With SevenNet-0 (machine-learned potential), we obtain for tetragonal Ta3Cu2 (I4/mmm, #139) a formation energy from the elements of 0.03 eV atom⁻¹.
Calculations on tetragonal InGaAl2P4 (P-4m2, #115) with DFT-r2SCAN yield a mean atomic volume of 21.6 Å3/atom.
With DFT-r2SCAN, we obtain for orthorhombic Pb2SnSe2Te (Immm, #71) a mean atomic volume of 30.4 Å3/atom.
With DFT (LDA), we obtain for HgSe (C2/m) a DOS within ~0.4 eV of E_F of 0.359 states/eV per atom.